| compound | symmetry | case | method | remark | highest Γ-point phonon frequency [cm-1] |
|---|---|---|---|---|---|
| cubic LiPb₂Sn | #225 | - | PET-OMat-S (machine-learned potential) | without LO-TO splitting | 156 |
| cubic lanthanum dihydride | - | +3% (001) biaxial strain | r²SCAN | without LO-TO splitting | 936 |